Simulation summary

rev-vdW-DF2 run on α-cristobalite SiO2(101) surface with 4.9 single silanol groups per nm², band of the symmetric C-H stretch of CH3 bonded to O (3 modes per cell) at the reacting site before the step O-Hf(OMe)3* → O-HfH(OMe)2* + H2C=O (earlier: Hf(OMe)4 monomer binds at O-H and loses OMe as MeOH), 1.6 nm² supercell finished: mean length of the stretching bonds = 1.104 Å